Computed values

r2SCAN predicts that YNiAl5 in #123 has an absorption of a small sphere in water (400 to 700 nm) of 11 μm²/μm³ and an absorption of a small sphere in water (700 to 1350 nm) of 5.8 μm²/μm³.

r2SCAN+rVV10 gives C8H20N2O4 in #2 a volume of 8 Å³/atom.

r2SCAN predicts that ZrSi2 in Cmmm has a bulk modulus of 130 GPa.

r2SCAN predicts that MnRh14Cu in #123 has an electrons per atom (filled shells, Mn 3d) of 5.5, a band centre from the Fermi level (filled shells, Mn 3d) of -2.95 eV, an electrons per atom (filled shells, Rh 4d) of 8.2, a band centre from the Fermi level (filled shells, Rh 4d) of -3.00 eV, an electrons per atom (filled shells, Cu 3d) of 9.7 and a band centre from the Fermi level (filled shells, Cu 3d) of -2.65 eV.

r2SCAN gives Au5Zn3 in #65 a resistivity times mean free path along worst axis of 11.6 ×10⁻¹⁶ Ω m².

r2SCAN predicts that CePt2Al2 in #129 has an electrons per atom (filled shells, Ce 5d) of 2.1, a band centre from the Fermi level (filled shells, Ce 5d) of -2.61 eV, an electrons per atom (filled shells, Ce 4f) of 1.1, a band centre from the Fermi level (filled shells, Ce 4f) of -0.36 eV, an electrons per atom (filled shells, Pt 5d) of 9.0 and a band centre from the Fermi level (filled shells, Pt 5d) of -3.86 eV.

r2SCAN predicts that Li2AuSb in #216 has a shear modulus of 25.2 GPa, a Young's modulus of 66.5 GPa, a Poisson ratio of 0.32, a density of 7.85 g/cm³, a hydrostatic bulk modulus of 60.9 GPa and a universal anisotropy index of 5.8.

r2SCAN predicts that BaNi12B6 in #166 has a field gradient Vzz (Ba) of 6.10 ×10²¹ V/m², a field gradient's asymmetry (Ba) of 0.00, a quadrupole coupling size (Ba) of 34.8 MHz, a highest NQR line (Ba) of 17.4 MHz, a field gradient Vzz (B) of 0.68 ×10²¹ V/m² and a field gradient's asymmetry (B) of 0.12.

r2SCAN gives Pt3In2Bi in Cmcm a width of hyperbolic range of 0.00 eV and a mean interband ε2 from 800 to 2500 nm of 49.

r2SCAN gives Sr2Ca8Mg in #123 a nearest neighbours (Ca–Mg) of 3.42 Å, a nearest neighbours (Ca–Ca) of 3.78 Å and a nearest neighbours (Sr–Ca) of 4.01 Å.

r2SCAN gives Y5HfRh6 in #71 (remark: metallic, and in good metals electrons carry most of the heat) a bulk over shear modulus of 3.73, a longitudinal sound speed of 4.38 km/s, a transverse sound speed of 1.95 km/s, a mean sound speed of 2.20 km/s, a Debye temperature of 243 K and a minimum lattice thermal conductivity of 0.64 W/(m K).

r2SCAN+rVV10 gives Ba6As2PTe in #14 a net magnetic moment of 0.1 μB/atom.

r2SCAN predicts that CaPtCu in #74 has a plasma frequency of 4.04 eV, a rms Fermi velocity of 6.43 ×10⁵ m/s, a resistivity times mean free path of 20.1 ×10⁻¹⁶ Ω m², a lowest plasma frequency of 3.78 eV, a highest plasma frequency of 4.25 eV and a resistivity times mean free path along best axis of 18.9 ×10⁻¹⁶ Ω m².

r2SCAN predicts that Rb2ThTeO6 in #225 has an electron density of states mass of 1.3 m_e, an effective density of conduction states at 300 K of 3.9e+19 per cm³, a distance to the next conduction band of 1.79 eV, a hole mass of 2.5 m_e, a hole density of states mass of 9.7 m_e and an effective density of valence states at 300 K of 7.6e+20 per cm³.

r2SCAN gives ZrRhGa in #62 a plasma frequency of 2.82 eV, a rms Fermi velocity of 3.43 ×10⁵ m/s, a resistivity times mean free path of 23.1 ×10⁻¹⁶ Ω m², a lowest plasma frequency of 2.71 eV, a highest plasma frequency of 2.99 eV and a resistivity times mean free path along best axis of 20.0 ×10⁻¹⁶ Ω m².

r2SCAN+rVV10 predicts that Sb2F7 in #11 has a bulk over shear modulus of 2.06, a longitudinal sound speed of 3.04 km/s, a transverse sound speed of 1.65 km/s, a mean sound speed of 1.84 km/s, a Debye temperature of 223 K and a minimum lattice thermal conductivity of 0.59 W/(m K).

r2SCAN predicts that La5AgS8 in I-4 has an electron density of states mass of 0.93 m_e, an effective density of conduction states at 300 K of 2.2e+19 per cm³, a distance to the next conduction band of 0.25 eV, a hole mass of 1.3 m_e, a hole density of states mass of 3.1 m_e and an effective density of valence states at 300 K of 1.4e+20 per cm³.

r2SCAN gives ScMg2In5 in #139 a mean Bader charge (Sc) of 1.39 e, a mean Bader charge (Mg) of 1.36 e and a mean Bader charge (In) of -0.82 e.

r2SCAN predicts that TaFe2 in P63/mmc has a site moments (Ta) of -0.27 μB.

r2SCAN gives SrCu4As2 in R-3m (remark: elastically unstable) an elastic constant (C11) of 165 GPa, an elastic constant (C12) of 68.5 GPa, an elastic constant (C13) of 43.2 GPa, an elastic constant (C33) of 140 GPa, an elastic constant (C44) of 13.0 GPa and an elastic constant (C14) of 28.3 GPa.

r2SCAN+U+rVV10 gives α-molybdenum trichloride a nearest neighbours (Mo–Cl) of 2.47 Å.

HSE06 predicts that (CH3NH3)2KRuBr6 in #164 has a theoretical band gap of 2.0 eV.

r2SCAN+U gives CrTa2O6 in P-1 a formation energy of -2.9 eV/atom.

HSE06 predicts that K2Na3H5 in #12 has a theoretical least direct gap of 4.46 eV and a theoretical band gap with spin-orbit coupling of 4.27 eV.